Crystal  Space group  Case  Method  Remark  Result
TiCaAs2O8  No. 12  -  vdW-DF3-opt1  -  calculated Eg 2.12 eV
Y4Eu4Ba  No. 139  -  SevenNet-0 (machine-learned potential)  -  bulk modulus K 21 GPa
PtCo4Fe5  No. 123  -  DFT-PBEsol  doubtful  electronic DOS in a window of about ±0.2 eV centered on the Fermi energy 0.767 states/eV per atom
Ti2GeSiO8  No. 82  on the lattice of Hf2GeSiO8  DFT-PBEsol  doubtful  hole effective mass (harmonic mean over directions) 1.707 m_e
Mg2Sn5ZnO8  P4mm  -  DFT (LDA)  doubtful: it includes the strain energy of another functional's geometry  ΔHf -1.83 eV/atom
Sn2IrMg  No. 63  +3% uniaxial strain along [001]  MS-PBEl  -  electronic DOS in a window of about ±0.2 eV centered on the Fermi energy 0.282 states/eV per atom
VMoN2  P-6m2  -  DFT-HSE06  -  mean atomic volume 9.1 Å³/atom
K2LiSb  Cmcm  -  DFT-HSE06  -  calculated minimum direct band gap 1.549 eV